DFT results

Ga$_4$InSn [P6/mmm] by r2SCAN -> (ρλ)_max (worst transport axis) 12.5 ×10⁻¹⁶ Ω m²
In$_2$Mo$_{15}$Se$_{19}$ [R$\bar{3}$c] by r2SCAN -> g(E$_F$) 0.51 per eV per atom
BN$_3$Zr$_4$ [Pm$\bar{3}$m] by r2SCAN (remark: metallic, and in good metals electrons carry most of the heat) -> Wiedemann–Franz electronic thermal conductivity at 300 K 31 W/m-K, Pugh ratio (K/G) 1.47, longitudinal wave speed c$_L$ 8.07 km/s, v$_t$ 4.82 km/s, Debye velocity 5.33 km/s, characteristic Debye temperature Θ 682 K, amorphous limit of the lattice thermal conductivity 1.8 W/m-K
MgTi2S4 [C2/m] by r2SCAN -> (ρλ)_max (worst transport axis) 157 ×10⁻¹⁶ Ω m², charge-current spin polarization P$_j$ 93 %
LiMgNaSn [F$\bar{4}$3m] by HSE06 -> calculated smallest direct band-gap energy E$_g$,dir 1.33 eV, calculated E$_g$^SOC 0.00 eV
BaBr$_6$Cs$_2$Li$_2$ [C2/m] by r²SCAN+rVV10 -> E(VB) − E(VB−1) 0.06 eV
Rb$_4$SeTe [P4/mmm] by r²SCAN+rVV10 -> calculated smallest direct band-gap energy E$_g$,dir 2.13 eV, calculated E$_g$^SOC 1.97 eV
CsAgSe4 [P212121] by r²SCAN+rVV10 shifted to the HSE06 gap -> n$_∞$ 2.57, ε$_{inf}$ 6.61, index of refraction at 589 nm 3.18, Δn(λ → ∞) 0.381, birefringence value (Δn) at λ = 589 nm 0.595, direct optical absorption onset E$_{onset}$ at 1 μm⁻¹ 2.12 eV